Calculated properties

hexagonal CdS (11-20) deposited on ZnSiO<sub>3</sub> (110) / r2SCAN+rVV10 / work of separation: 0.75 J m⁻² / minimum interfacial distance: 2.18 angstrom / interface dipole: -0.81 eV
Cu3Au(111) on IrO2(100) (rutile structure) / r2SCAN+rVV10 / work of separation: 2.36 J m⁻² / adhesion work (no more than twice the surface energy of the metal): 2.36 J m⁻² / wetting angle: 63 deg / interfacial spacing d: 1.59 angstrom
GaAs (110) deposited on Al<sub>5</sub>C<sub>3</sub>N (0001) / r2SCAN+rVV10 / work of separation: 0.42 J m⁻² / minimum interfacial distance: 2.21 angstrom / interface dipole: 0.60 eV
LaSn<sub>3</sub> (100) deposited on Mo<sub>5</sub>Si<sub>3</sub> (100) / r2SCAN+rVV10 / work of separation: 2.92 J m⁻² / minimum interfacial distance: 2.68 angstrom / contact potential difference (CPD): 0.17 eV
BAs (111)B deposited on BeS (111)A, lattice match 4 / r2SCAN+rVV10 / work of separation: 2.83 J m⁻² / minimum distance across the interface: 2.10 angstrom
Sr-terminated SrHfO<sub>3</sub> (101) with a Ba (110) overlayer / r2SCAN+rVV10 (remark: this method failed a lab check: a work of adhesion's change between two substrates) / work of separation: 0.91 J m⁻² / adhesion work (no more than twice the surface energy of the metal): 0.80 J m⁻² / wetting angle: 0 deg
SrPd<sub>2</sub> (111) deposited on RhF<sub>3</sub> (01-12) / r2SCAN+rVV10 (remark: this method failed a lab check: work of separation) / work of separation: 2.53 J m⁻²
AlGaN<sub>2</sub> (100) [wurtzite (11-20)] deposited on CuBSe<sub>2</sub> (101) / r2SCAN+rVV10 / work of separation: 1.26 J m⁻² / minimum interfacial distance: 1.94 angstrom / interface dipole: -0.54 eV
Ca<sub>3</sub>SnO (110) deposited on AlInAs<sub>2</sub> (112) [zincblende (110)] / r2SCAN+rVV10 / work of separation: 1.06 J m⁻² / minimum interfacial distance: 2.68 angstrom / interface dipole: -2.34 eV
PtSe<sub>2</sub> (0001) deposited on VIr<sub>3</sub> (100) / r2SCAN+rVV10 / work of separation: 2.35 J m⁻² / minimum interfacial distance: 2.35 angstrom / contact potential difference (CPD): -0.28 eV
Fm-3m K2Se(110) on Pnnm InS(100) / r2SCAN+rVV10 / work of separation: 0.39 J m⁻² / minimum interfacial distance: 2.24 angstrom / interface dipole: -2.48 eV
R3m GeTe(11-20) on Fdd2 Au2O3(010) / r2SCAN+rVV10 / work of separation: 1.99 J m⁻² / minimum interfacial distance: 1.89 angstrom / interface dipole: -1.29 eV
TaSi<sub>2</sub> (0001) with an Au (111) overlayer / r2SCAN+rVV10 / work of separation: 2.80 J m⁻² / adhesion work (no more than twice the surface energy of the metal): 2.45 J m⁻² / wetting angle: 0 deg / interfacial spacing d: 2.17 angstrom
Ti<sub>2</sub>N (111) with an Ir (111) overlayer / r2SCAN+rVV10 (remark: this method failed its lab check) / work of separation: 4.55 J m⁻² / adhesion work (no more than twice the surface energy of the metal): 4.55 J m⁻²
VSi<sub>2</sub> (0001) with a Pb (111) overlayer / r2SCAN+rVV10 / work of separation: 1.39 J m⁻² / adhesion work (no more than twice the surface energy of the metal): 0.93 J m⁻² / wetting angle: 0 deg / interfacial spacing d: 2.57 angstrom
TaB<sub>2</sub> (10-11) deposited on BaZnO<sub>2</sub> (10-10) / r2SCAN+rVV10 (remark: this method failed a lab check: work of separation) / work of separation: 1.59 J m⁻²
Ti<sub>2</sub>AlC (0001) deposited on rhombohedral Ga<sub>2</sub>O<sub>3</sub> (01-12) / r2SCAN+rVV10 (remark: this method failed a lab check: work of separation) / work of separation: 4.14 J m⁻²
Pt(001) on SnO2-ended BaSnO3(001) (cubic perovskite structure) / r2SCAN+rVV10 (remark: this method failed a lab check: a work of adhesion's change between two substrates) / work of separation: 1.97 J m⁻² / adhesion work (no more than twice the surface energy of the metal): 1.97 J m⁻² / wetting angle: 102 deg
Pca21 ZrO2(100) on Pbca HfO2(010) / r2SCAN+rVV10 / work of separation: 3.64 J m⁻² / minimum interfacial distance: 2.01 angstrom / interface dipole: 0.24 eV
P-6m2 WC(10-10) on Pm-3m ScRh3(100) / r2SCAN+rVV10 / work of separation: 4.88 J m⁻² / minimum interfacial distance: 1.96 angstrom / contact potential difference (CPD): 0.47 eV
CuTe (001) deposited on SiSe<sub>2</sub> (100) / r2SCAN+rVV10 (remark: this method failed a lab check: work of separation) / work of separation: 0.14 J m⁻²
LaNi<sub>2</sub> (100) deposited on AlN (11-20) / r2SCAN+rVV10 (remark: this method failed a lab check: work of separation) / work of separation: 2.30 J m⁻²
P6/mmm SrPd5(10-10) on P4/nmm TaMoN(001) / r2SCAN+rVV10 / work of separation: 2.20 J m⁻² / minimum interfacial distance: 2.29 angstrom / contact potential difference (CPD): 2.58 eV
Cu<sub>2</sub>ZnGeTe<sub>4</sub> (001) deposited on Sr<sub>3</sub>Ti<sub>2</sub>O<sub>7</sub> (001) / r2SCAN+rVV10 / work of separation: 0.88 J m⁻² / minimum interfacial distance: 1.78 angstrom / interface dipole: 2.63 eV